DFT results

Si-O scission by HF(aq) in SiF₃-OAl(OH)₂(H₂O) (Al silicate cluster), 3 added explicit waters, c(etchant) = 1 mol/L, along the associative path by ωB97M-V/C-PCM//B3LYP-D4 (remark: this method missed its lab check; includes the metal's uptake of water; the metal may hold too few waters; forms with a further bridge, which can be much lower, were left out) → Gibbs energy of the reactant complex relative to the separated reactants (25 °C) -22.0 kJ/mol, Gibbs energy of the first transition state relative to the separated reactants (Si-F forms, 25 °C) -4.8 kJ/mol, Gibbs energy of the first intermediate relative to the separated reactants (adduct, 25 °C) -30.1 kJ/mol, Gibbs energy of the second transition state relative to the separated reactants (H transfer, 25 °C) -3.7 kJ/mol, Gibbs energy of the second intermediate relative to the separated reactants (adduct, 25 °C) -10.8 kJ/mol, Gibbs energy of the third transition state relative to the separated reactants (Si-O forms, 25 °C) 10.6 kJ/mol
amorphous In-Ga-Zn oxide (In:Ga:Zn = 5:1:6), In atom (bonded to 5 O; 3.07 Å from the defect) at interstitial H (charge +1; as a hydroxyl; nearest metals In at 2.6 Å, In at 2.6 Å, Zn at 2.7 Å, Zn at 2.7 Å and In at 3.0 Å) by DFT-r2SCAN (remark: not checked against measurements; a learned potential made the glass; without the cell's charged background, about 0.2 eV higher per unit of positive charge; with the core hole its sign may differ) → initial-state In 1s binding-energy shift (relative to its element's mean in the defect-free film) -0.15 eV, initial-state In 1s binding-energy shift (relative to the same atom without the defect) 0.21 eV
surface-fluorinated monoclinic HfO₂(001) bearing 7.6 bridging fluorine atoms per square nanometer, Cl atom (bonded to Al, and to Hf of the surface; one of 2 alike) of intact adsorbed AlCl3, θ = 0.95 nm⁻² by r²SCAN+rVV10 (remark: one of several forms of this termination; the surface is metastable, as it has a lower form) → bond length Cl-Al 2.19 Å, bond length Cl-Hf (to the surface) 2.97 Å, height above the adsorbate-free surface's top heavy atom 1.6 Å
Mo(110)-(2×1)-O with O in threefold hollows at half-monolayer coverage, band of the up-and-down vibration of H bonded to three Mo (mixed with the in-plane vibration of H bonded to three Mo; one mode per cell) at the reacting site after the step NH3 → NH2* + H* (NH3 dissociates at a bond to H), cell covering 1.1 square nanometres by r²SCAN+rVV10 (remark: the product may have lower forms) → share of the named motion in the band 58 %
α-cristobalite SiO2(101) with 4.9 OCH3 per nm², Br atom (bonded to C of the surface; accepting an H bond from O) of reacted HBr (split into CH3Br (with CH3 from the slab, with no bond to the surface) and H (on O)), coverage 0.61 per nm² by PBEsol ΔSCF on r²SCAN+rVV10 geometries (remark: not checked against measurements; other products may be lower) → core-level Br 3d5/2 binding-energy shift (relative to Br bonded to H in gaseous HBr) -1.91 eV
HCHO* → CH₂* + O* on Ir(111) already carrying 2.9 × 10¹⁴ PF₃/cm², 1.03 nm² of surface per periodic cell by optB88-vdW//rev-vdW-DF2 (remark: the same calculation in rev-vdW-DF2 missed its lab check on clean surfaces' barriers; an adsorbed state may be short-lived) → reverse activation barrier from the separately adsorbed products 1.09 eV
pre-reaction complex of the gas-phase ligand exchange MoI₄ + SiH(CH₃)₃ → MoHI₃ + SiI(CH₃)₃, in the S = 1 spin state by ωB97X-D3(BJ) → entropy at 298 K and 1 bar relative to the separated reactants -156.0 J/(mol K), Mo-Si distance (additional bond between the two reactants) 3.37 Å, Mo-Si Mayer bond order (additional bond between the two reactants) 0.12, total Hirshfeld charge on the first reactant's atoms -0.09 e, net spin population on the first reactant's atoms 1.98
an O vacancy holding one H in amorphous In-Si oxide (In:Si = 14:1), mean over sites by DFT-HSE06 (remark: a learned potential made the glass; not checked against measurements; leaves out levels buried in the valence band, so may be too shallow; some of its traps are shallow in r2SCAN, and may ionise in a larger cell) → filled Kohn-Sham defect level relative to the conduction band minimum (charge -1) -0.50 eV
a-In-Zn-O (cation ratio In:Zn = 2:1), Zn atom (neighbours O at 1.96, 2.00 and 2.03 Å; H at 1.64 Å; nearest metal Zn at 2.92 Å; 1.64 Å from the defect) at two interstitial H from a split H2 (charge 0; as one H on metal and a hydroxyl; the metals nearest to either H are Zn at 1.6 Å, Zn at 1.7 Å, In at 2.6 Å, Zn at 2.6 Å and In at 2.6 Å) by r²SCAN ΔSCF (remark: not checked against measurements; a learned potential made the glass) → core-level Zn 2p binding-energy shift (relative to its element's mean in the defect-free film) 0.45 eV
hafnon (HfSiO₄), La-for-Hf substitution paired with Si on the Hf site (La(Hf)–Si(Hf)), charge -2, spin 1/2, about C1 symmetry, nucleus: O with 2 Si at 1.64 to 1.77 Å and 1 La at 2.41 Å, 1.77 Å from the atom with the most spin by r²SCAN on HSE06 geometries (remark: in a test radical the isotropic part was over 25% off the all-electron value) → isotropic ¹⁷O hyperfine coupling a -47.1 MHz, axial ¹⁷O hyperfine coupling b (A∥ = a + 2b) -8.69 MHz
bare CoSi2(111), ending in a Si-Co-Si trilayer, F atom (in C4F5; bonded to C; one of 5 alike) of reacted hexafluorobutadiene (split into C4F5 (on Co and Si) and F (on Si)), coverage 0.91 per nm² by PBEsol ΔSCF on r²SCAN+rVV10 geometries (remark: not checked against measurements; other products may be lower) → core-level F 1s binding-energy shift (relative to F bonded to C in gaseous C4F6, a weighted mean over 6 such atoms, after adding the adsorbate-free surface's work function) -3.94 eV
Si-N bond breaking in silicon nitride (modeled by the cluster Si(NHSiH₃)₂(NH₂)-NH₂) by an aqueous etchant of HF plus HCl, microsolvated by 3 additional H2O, c(preassociated etchant) = 1 mol/L, associative path by r²SCAN-D4/SMD//B3LYP-D4 (remark: this method missed its lab check; the change with temperature is unreliable; ωB97M-V's Si-N barriers are far below those from measured etch rates) → log10 of the Eyring rate per bond in s⁻¹ (80 °C, 1 mol/L of preassociated etchant) 4.3
GaN(0001) with every outermost Ga singly capped (OH:H₂O = 3:1), after adsorptive uptake of 7.6 HF nm⁻², removal of one surface atom as NH3(g), simulation cell with a 1.05 nm² cross-section parallel to the surface by rev-vdW-DF2//r²SCAN+rVV10 (remark: not checked against measurements; a rebuilt layer, which a real surface needn't reach; an upper bound; the polar slab has an unscreened field; the starting surface has a lower form) → removal energy (at the easiest site found, with any ligands taken from the surface) 1.60 eV
rutile-type TiO₂ with 1 substitutional Al on the Ti sublattice and 1 interstitial H per 8-formula-unit cell, (101) epilayer commensurately strained on RuO₂, most stable atomic arrangement identified, sp. gr. P1 by DFT (LDA) (remark: not checked against measurements; for one orientation of the dopants; the film keeps a shear from its dopants' order) → strain imposed on the film's plane through the basal lattice constant (positive if tensile) -2.40 %, strain imposed on the film's plane through lattice constant c (positive if tensile) 5.62 %
near-interface Si_C defect in SiO₂/4H-SiC(11̄00), at a depth of 0.7 Å in the 4H-SiC from interface 1, site bound to 4 Si by HISS (remark: one site in one model; includes a wider rearrangement of the stack; a charge may be bound only by the small cell; the same calculation in HSE06 missed its lab check) → transition level above valence band of 4H-SiC (+1/0) 0.91 eV
bond-breaking step that turns adsorbed AlHCl into adsorbed AlCl plus hydrogen adatom on Al/Ru-terminated RuAl(110) by optB88-vdW//rev-vdW-DF2 (remark: the same calculation in rev-vdW-DF2 missed its lab check; the top lies below the separated reactants or products) → activation barrier from the adsorbed reactant 0.04 eV